{"compound": "bare W(110) slab", "system": "surface W atom (bonded to 10 W, and to N of the adsorbate; 0.1 Å above the adsorbate-free surface's top heavy atom; one of 4 alike) beside the adsorbed product of the step Ti(NMe2)4 → Ti(NMe2)3* + NMe2*, surface coverage 0.88 nm⁻²", "method": "r2SCAN+rVV10", "remark": "the product may have lower forms", "minimum W–W bond length [Å]": 2.72, "longest W-W bond distance [Å]": 3.17, "W–N bond length to the adsorbate [Å]": 2.22}